DFT results

Task: estimate the r²SCAN+rVV10 result for orthorhombic Cs2LiHfSb2 (space group Ibam).
Answer: 5p orbital population per Cs atom (occupied states) 5.9, Cs 5p-band center vs. VBM (occupied states) -10.43 eV, 5d orbital population per Hf atom (occupied states) 2.9, Hf 5d-band center vs. VBM (occupied states) -1.94 eV, 5s orbital population per Sb atom (occupied states) 1.6 and Sb 5s-band center vs. VBM (occupied states) -9.08 eV

Q: What does r²SCAN give for orthorhombic LaYAuSi3 (space group Fmmm)?
A: The 5d orbital population per Au atom (occupied states) is 9.5, the mean energy of the filled gold 5d states measured from the Fermi level is -6.10 eV, the 3p orbital population per Si atom (occupied states) is 3.0 and the mean energy of the filled silicon 3p states measured from the Fermi level is -3.78 eV.

Task: estimate the r²SCAN result for monoclinic SnV2O6 (space group C2/m).
Answer: 5s orbital population per Sn atom (occupied states) 0.7, mean energy of the filled tin 5s states measured from the Fermi level -8.53 eV, 5p orbital population per Sn atom (occupied states) 0.9, mean energy of the filled tin 5p states measured from the Fermi level -6.20 eV, 3d orbital population per V atom (occupied states) 3.0 and mean energy of the filled vanadium 3d states measured from the Fermi level -4.50 eV

Q: What does r²SCAN give for hexagonal DyRh3Si2 (space group P6/mmm)?
A: The 5d orbital population per Dy atom (occupied states) is 2.0, the mean energy of the filled dysprosium 5d states measured from the Fermi level is -2.90 eV, the 4d orbital population per Rh atom (occupied states) is 8.4, the mean energy of the filled rhodium 4d states measured from the Fermi level is -3.22 eV, the 3p orbital population per Si atom (occupied states) is 2.7 and the mean energy of the filled silicon 3p states measured from the Fermi level is -4.40 eV.